According to ωB97M-V/SMD//B3LYP-D4 with no outer waters, [WF(OH)$_{5}$]²⁻ in aqueous solution (octahedral, triplet) has a Wiberg bond order from W to F of 0.46, a lowest Wiberg bond order from W to hydroxide of 0.51 and a highest Wiberg bond order from W to hydroxide of 0.69.